First-principles data

According to BEEF-vdW, Ru2NiPdP2 (P-4m2, tetragonal) has an energy of mixing from RuPdP and RuNiP in the F-43m structure of 16.97 meV/atom.
At the r2SCAN level, Ga2AlN2P (P3m1, trigonal) (biaxially strained by -1% in the (11-20) plane) (remark: doubtful) shows a resistivity at 300 K of 39.6 μΩ cm.
At the r2SCAN level, RbNa2Sc3Se6 (Cm, monoclinic) (remark: doubtful) shows a hole mass (harmonic mean over directions) of 0.465 m_e.
According to PBEsol, MgCdZn2TeSe3 (Cm, monoclinic) (shear strain of +0.75% between the [010] and [001] directions) (remark: doubtful) has a static permittivity of 10.1.
According to r2SCAN0, Ca3BN3 (P4/mmm, tetragonal) has a calculated smallest direct gap of 2.289 eV.
At the HSE06 level, GaAl5Sb6 (P3m1, trigonal) shows a calculated smallest direct gap of 1.371 eV.
According to PBEsol, Ca2CN2O (R-3m, rhombohedral) (remark: without LO-TO splitting) has a top optical phonon of 2179 cm⁻¹.
At the r2SCAN+rVV10 level, CoPdNi2 (P4/mmm) shows a net moment of 0.98 μB per atom.